DFT results

At the PBE+D3(BJ) level, a neutral tantalum monovacancy (V_Ta) (site 2 of 2) in ordered TaW₀.₅Mo₀.₅S₄ [Pmm2] (pure-element reservoirs, 24-atom supercell) shows a formation energy of 6.67 eV.